DFT (r2SCAN) predicts that In1 N3 W1 in R-3m, no. 166 has a net magnetic moment μ of 0.00 μB per atom.
r2SCAN+rVV10 gives Cd3 S2 Se1 in P-3m1, no. 164 a formation enthalpy of -0.71 eV atom⁻¹.
DFT (r2SCAN) gives As1 Ca1 Li1 in P-62m, no. 189 a V/N of 20.9 Å³ per atom.
r2SCAN+rVV10 gives Cd3 O5 Te1 in P-1, no. 2 a density of 7.06 g/cm3, a ΔE vs. competing phases of 100 meV/atom and a cohesive energy of 3.52 eV atom⁻¹.
DFT (r2SCAN) gives Mn2AlGe2 in P4/nmm a density of 6.12 g/cm3, a ΔE vs. competing phases of 75 meV/atom, a cohesive energy of 3.68 eV atom⁻¹ and a N(E_F) of 0.41 per eV per atom.
hybrid DFT (HSE06) gives CoAuO2 in P63/mmc a computed smallest direct gap of 2.43 eV.
DFT (r2SCAN) gives Ba4 Fe2 O16 Si3 Zn3 in P21, no. 4 a formation enthalpy of -2.59 eV atom⁻¹.
DFT (r2SCAN) predicts that N2 Ti1 Y2 in Cmm2, no. 35 has a highest magnetic moment on any atom of 0.16 μB, a saturation magnetic polarisation J_s of 0.00 T and a modulus of the electron spin polarization P(E_F) of 0.00 %.